Computed values

| formula | space group | theory | result |
|---|---|---|---|
| Mg8Ru | I4/mmm | r2SCAN meta-GGA | L* value 87; a* 0.00; b* (CIELAB color) -3; chroma C* 3 |
| orthorhombic In5Rh2Y | Immm | r2SCAN meta-GGA | average QTAIM atomic volume of Y 18.5 Å³; average QTAIM atomic volume of Rh 23.4 Å³; average QTAIM atomic volume of In 21.5 Å³ |